DFT results

## wurtzite GaN [P63mc], P on N's site next to interstitial H, charge 0, spin 1/2, about Cs symmetry, nucleus: Ga with 4 N at 1.95 to 1.97 Å and 1 H at 2.22 Å, 2.22 Å from the atom with the most spin, mean of 2 alike
r2SCAN on HSE06 geometries results
remark: this charge is never the stable one; the isotropic part lacks core polarization; in a test radical the isotropic part was over 25% off the all-electron value
⁶⁹Ga isotropic hyperfine coupling: -44.0 MHz
axial hyperfine coupling constant b of ⁶⁹Ga (with A∥ = a + 2b): 5.23 MHz